First-principles data

PET-MAD-S 1.6 (machine-learned potential) predicts that CaLa2SnC (space group P4/mmm) has a maximum phonon frequency at Γ (simulation cell) of 410.5 1/cm.

PBEsol predicts that MgCd3S3Se (space group Pm) has a bulk elastic modulus of 57 GPa.

r2SCAN predicts that CuIrSiS4 (space group Imma) has an E_form of -0.7 eV per atom.

HSE06 gives RbK2LaCl6 (space group R3) a theoretical direct band gap of 6.761 eV.

PET-OMAD-S (machine-learned potential) predicts that Hg2Zn4S3Se3 (space group P3m1) (uniaxial strain ε = +2% along [0001]) has a lowest q = 0 optical phonon frequency ν_opt (minus sign if imaginary) of 22.44 1/cm.

GFN1-xTB (tight binding) predicts that Si4GeSn3 (space group Pmm2) (at 0.5 GPa) has a V/N of 25 Å3/atom.

PBEsol predicts that La2InGa3Al4 (space group Amm2) has a density of 5.667 g/cm³, a ⟨dNN⟩ of 2.717 Å, a lattice parameter a of 6.103 Å, a b-axis lattice constant of 6.093 Å, a cell parameter along the c axis of 11.19 Å and a mean separation ⟨d⟩ between gallium and its 5 closest neighbors of 2.593 Å.

BEEF-vdW predicts that Mg2PtAg (space group Fm-3m) has an E_form of -0.6 eV per atom.

SevenNet-0 (machine-learned potential) gives HfSc3Ni2 (space group Fmm2) a lowest q = 0 optical phonon frequency ν_opt (minus sign if imaginary) of 79.94 1/cm.

LDA gives SrCa2Si (space group P4/mmm) a V/N of 31 Å3/atom.

MGGAC gives AlBAs2 (space group P-4m2) (+1.5% biaxial strain in the (001) plane) a theoretical band gap Eg of 1.3 eV.

r2SCAN+SOC predicts that Na2InAlS4 (space group I-4) has a V/N of 24 Å3/atom.

HSE06 gives NbMo (space group Fd-3m) a DOS near EF (about ±0.2 eV) of 0.577 states/eV per atom, an average vF of 8.546 10⁵ m/s, a Voigt–Reuss–Hill shear modulus of 60.25 GPa, a VRH-averaged elastic modulus E of 166.7 GPa, an elastic stiffness c11 of 397.8 GPa and an elastic stiffness c12 of 157.2 GPa.

PBEsol predicts that double perovskite Sr2AlNbO6 (uniaxial strain ε = +3% along [111]) has a V/N of 12 Å3/atom.

SevenNet-l3i5 (machine-learned potential) predicts that RbAsCl3F (space group P1) (-1.5% biaxial strain in the (001) plane) (remark: doubtful: it relaxed to a cell whose proportions differ from the given one's by over 8%) has a V/N of 31 Å3/atom.

HSE03 predicts that In3AlN4 (space group R-3m) has a theoretical direct band gap of 1.810 eV.

PBEsol predicts that W2NbB2 (space group P4/mbm) has a theoretical band gap Eg of 0.0 eV.

rVV10 predicts that InClBr2 (space group Cm) has a V/N of 30 Å3/atom.

LAK predicts that Mg2Si2PSb3 (space group C2) has a CBM effective mass of 0.34 m0.

r2SCAN predicts that TaTiSi (space group I4/mmm) has a ρλ product along [001] of 24.13 10⁻¹⁶ Ω m².

r2SCAN gives PtCu3 (space group P63/mmc) a V/N of 13 Å3/atom.

PBEsol+U predicts that MgZnSe2 (space group R3m) has a V/N of 24 Å3/atom.

HSE06 predicts that Ti3SeS (space group Cmcm) (same cell size and shape as Zr3SeS) has a theoretical band gap Eg of 0.0 eV.

HSE06 gives SrMgTi2SnO8 (space group Cm) a V/N of 13 Å3/atom.